[Co(C3H4N2)2(OH)(H2O)3]⁺ cation in water, octahedral, quartet, ligand bound by 2 ring N, protonated at ring N ×2; ligand, in any protonation state: pyrazole by ωB97M-V/SMD//B3LYP-D4 with no outer waters => ε_HOMO -9.222 eV, LUMO energy (may be a diffuse state) 0.557 eV, solvation energy ΔE_solv in implicit solvent -263.0 kJ mol⁻¹, magnitude of the dipole moment with the center of mass as origin 5.80 D